Calculated properties

crystal  space group  system  functional  remark  substitution energy E_sub [eV]
RuRhAl2  Fm-3m, no. 225  Ir substituting for Rh (Ir_Rh), 1 in 8  DFT-PBEsol  -  0.24
TiV7  R-3m  Hf substituting for Ti, 1 in 4  DFT-r2SCAN  doubtful: it includes the strain energy of another functional's geometry  0.50
1T-NbS2  P-3m1  Sb substituting for Nb, 1 in 9  r2SCAN+D3(BJ)  -  2.87
Co5Ni3Si4  Pm, no. 6  Ge substituting for Si (Ge_Si) (site 4 of 4), 1 in 8  DFT-r2SCAN  -  1.02
ZnIn4Ga5  P1, no. 1  Li substituting for Ga (Li_Ga) (site 1 of 5), 1 in 15  DFT-PBEsol  -  -0.46
PdSe2  Pbca, no. 61  Be substituting for Pd (Be_Pd), 1 in 8  DFT-PBEsol  -  0.31
HfNi2B2  I4/mmm, no. 139  Ti substituting for Hf (Ti_Hf), 1 in 5  DFT-HSE06  -  0.40
Mg3V2O8  Cmce  Ti substituting for V, 1 in 4  DFT-HSE06  doubtful: it includes the strain energy of another functional's geometry  1.32
Si5C  P2/m  B substituting for C, 1 in 4  DFT-PBEsol  -  -1.11
Na3CrH6  R-3, no. 148  Cd substituting for Cr (Cd_Cr), 1 in 7  DFT-HSE06  doubtful: it includes the strain energy of another functional's geometry  4.13
LaCoAl  Pbcm, no. 57  Pd substituting for Co (Pd_Co), 1 in 8  DFT-HSE06  doubtful: it relaxed to a cell whose proportions differ from the given one's by over 8%  -2.13
Ti3Nb3Ge4  C2, no. 5  Si substituting for Ge (Si_Ge) (site 1 of 3), 1 in 12  N12  doubtful: it includes the strain energy of another functional's geometry  -0.49
MoIr2Rh  Cmcm, no. 63  Cu substituting for Rh (Cu_Rh), 1 in 8  DFT-HSE06  -  1.25
BaSnO3  Imma, no. 74  Na substituting for Ba (Na_Ba), 1 in 6  optB86b-vdW  doubtful: it includes the strain energy of another functional's geometry  5.14
YScO3  Pnma  Cr substituting for Sc, 1 in 8  DFT-PBEsol  -  4.03
YPt2Si  Pnma, no. 62  Ge substituting for Si (Ge_Si), 1 in 8  optB88-vdW  doubtful: it includes the strain energy of another functional's geometry  0.55